Computed values

With r²SCAN+rVV10, we obtain for Ag2CdCl5 in No. 63 an Ag–Cl nearest-neighbor distance of 2.48 Å and a Cd–Cl nearest-neighbor distance of 2.54 Å. Calculations on AuTl2 in No. 140 with r2SCAN meta-GGA yield a minimum Au–Au interatomic distance of 2.85 Å and an Au–Tl nearest-neighbor distance of 3.12 Å. Calculations on ScNi2B in P6222 with r2SCAN meta-GGA yield a Ni–B nearest-neighbor distance of 1.92 Å and a Sc–B nearest-neighbor distance of 2.70 Å. With r2SCAN meta-GGA, we obtain for HfTiSi2 in No. 11 a minimum Si–Si interatomic distance of 2.41 Å, a Ti–Si nearest-neighbor distance of 2.60 Å and a Hf–Si nearest-neighbor distance of 2.65 Å. With r2SCAN meta-GGA, we obtain for Fe2Co13 in No. 2 a minimum Co–Co interatomic distance of 2.45 Å and a Fe–Co nearest-neighbor distance of 2.47 Å. Calculations on CeAgTeS in No. 166 with r²SCAN+rVV10 yield a Ce–S nearest-neighbor distance of 2.79 Å and an Ag–Te nearest-neighbor distance of 2.85 Å. With r2SCAN meta-GGA, we obtain for MgRhPtIn in No. 216 a Mg–Pt nearest-neighbor distance of 2.75 Å and a Rh–In nearest-neighbor distance of 2.75 Å. With r2SCAN meta-GGA, we obtain for Ti2MnFe3 in No. 166 a minimum Fe–Fe interatomic distance of 2.40 Å, a Mn–Fe nearest-neighbor distance of 2.45 Å and a Ti–Mn nearest-neighbor distance of 2.82 Å. With r2SCAN meta-GGA, we obtain for Mg2RhGa6 in No. 164 a Rh–Ga nearest-neighbor distance of 2.58 Å and a Mg–Ga nearest-neighbor distance of 2.96 Å. Calculations on YPd7Cu5 in No. 44 with r2SCAN meta-GGA yield a minimum Cu–Cu interatomic distance of 2.47 Å, a Pd–Cu nearest-neighbor distance of 2.53 Å and an Y–Pd nearest-neighbor distance of 2.98 Å. Calculations on In8Ga3Sn4 in No. 115 with r2SCAN meta-GGA yield a Ga–Sn nearest-neighbor distance of 2.96 Å, an In–Ga nearest-neighbor distance of 2.96 Å and a minimum In–In interatomic distance of 3.27 Å. With r2SCAN meta-GGA, we obtain for Ni3AuN in Pm-3m a Ni–N nearest-neighbor distance of 1.90 Å and a Ni–Au nearest-neighbor distance of 2.69 Å.